AlPS2Se2 (P1) was studied in r²SCAN, where its static dielectric constant ε_0 equals 7.5.
perovskite SrBiO3 ((010) biaxial strain, ε_∥ = +3%, ε_⊥ = 0) was studied in GGA-PBEsol, where its directionally averaged hole effective mass (harmonic mean) equals 1.019 m_e, its median optical transition energy equals 2.583 eV, its energy difference ΔE with respect to the unstrained lattice equals 19.91 meV per atom and its average in-plane stress (tensile positive) equals 6.801 GPa.
Within r²SCAN, FeIr4Ni2Pd (Pm) is found to have a total magnetic moment per atom of 0.81 μB/atom.
Within HSE, SrPbH2O2ClBr (P3m1) (uniaxial strain ε = +1.6% along [11-20]) is found to have an average electron effective mass of 0.51 m_e.